Crystal; Space group; System; Method; Density of states within about 0.4 eV of the Fermi level [states/eV per atom]
WP2; Cmc21; neutral P vacancy (4-fold site), 36-atom cell; DFT (PBE); 0.316